{"compound": "gaseous Ru(acac)2Cl", "system": "acac: acetylacetonate", "method": "ωB97M-V//ωB97X-D3(BJ)", "spin multiplicity M of the ground electronic state": 2}
{"compound": "gaseous Mo(SiCl3)I3", "method": "ωB97M-V//ωB97X-D3(BJ)", "spin multiplicity M of the ground electronic state": 3}
{"compound": "gaseous Ni(EtCp)(CH3)", "method": "ωB97M-V//ωB97X-D3(BJ)", "spin multiplicity M of the ground electronic state": 3}
{"compound": "gaseous Cr(C6H6)⁺", "system": "cation of: (benzene)chromium", "method": "ωB97M-V//ωB97X-D3(BJ)", "spin multiplicity of the lowest electronic state": 6}